Calculated properties

When RuCu (R-3m) is calculated with PBEsol, the density of states within about 0.2 eV of the Fermi energy is 1.119 states/eV per atom and the mean Fermi velocity ⟨vF⟩ is 4.001 10⁵ m/s.